* iron(110)/lanthanum scandate (100) (orthorhombic perovskite type) stack: r2SCAN+rVV10 interface spacing 1.60 angstrom
* titanium nitride (001)/indium tantalate (010) (wolframite type) stack: r2SCAN+rVV10 interface spacing 1.97 angstrom